Calculated properties

We ran BEEF-vdW on Zr substituting for Mo in MgMoN2 (space group P63/mmc) (1 in 8) and found that its substitution energy is -0.26 eV.
We ran r2SCAN on a Re-for-Fe substitution in K₂FeC₄O₄ (space group Fddd) (1 of 4 replaced) and found that its substitution energy is 1.34 eV.
We ran PBEsol on a Sn-for-Al substitution (site 1 of 2) in In₃Al₂P₅ (space group Cm) (1 of 6 replaced) and found that its substitution energy is 1.49 eV.
We ran PBEsol on a W-for-Ta substitution (site 1 of 2) in Ta₂MoAlN₂ (space group P2₁/m) (1 of 8 replaced) and found that its substitution energy is 1.93 eV.